First-principles data

- orthorhombic perovskite GaLaO3, wavelength: 589: hybrid DFT (HSE06) refractive index n at 589 nm from the HSE06 band structure 2.05, HSE06 birefringence at 589 nm 0.025
- Ti2Ca3O7 (No. 63), wavelength: 589: hybrid DFT (HSE06) refractive index n at 589 nm from the HSE06 band structure 2.11, HSE06 birefringence at 589 nm 0.052
- Sc2O3 (No. 167), wavelength: 589: hybrid DFT (HSE06) refractive index n at 589 nm from the HSE06 band structure 1.98, HSE06 birefringence at 589 nm 0.054
- CaZrB2O6 (No. 148), wavelength: 589: hybrid DFT (HSE06) refractive index n at 589 nm from the HSE06 band structure 1.76, HSE06 birefringence at 589 nm 0.070
- ScAlN2 (Pna21), wavelength: 589: hybrid DFT (HSE06) refractive index n at 589 nm from the HSE06 band structure 2.25, HSE06 birefringence at 589 nm 0.045
- PbSrGeO4 (No. 19), wavelength: 589: hybrid DFT (HSE06) refractive index n at 589 nm from the HSE06 band structure 1.96, HSE06 birefringence at 589 nm 0.010
- MgHfO3 (R-3), wavelength: 589: hybrid DFT (HSE06) refractive index n at 589 nm from the HSE06 band structure 1.89, HSE06 birefringence at 589 nm 0.078
- Sc2O2S (P63/mmc), wavelength: 589: hybrid DFT (HSE06) refractive index n at 589 nm from the HSE06 band structure 2.34, HSE06 birefringence at 589 nm 0.032
- Mg2Ge3O8 (C2/m), wavelength: 589: hybrid DFT (HSE06) refractive index n at 589 nm from the HSE06 band structure 1.78, HSE06 birefringence at 589 nm 0.052
- Y2O2Te (I4/mmm), wavelength: 589: hybrid DFT (HSE06) refractive index n at 589 nm from the HSE06 band structure 2.61, HSE06 birefringence at 589 nm 0.359
- BiYCaSrO6 (No. 2), wavelength: 589: hybrid DFT (HSE06) refractive index n at 589 nm from the HSE06 band structure 1.99, HSE06 birefringence at 589 nm 0.020
- Y3AlO6 (Cmc21), wavelength: 589: hybrid DFT (HSE06) refractive index n at 589 nm from the HSE06 band structure 1.86, HSE06 birefringence at 589 nm 0.017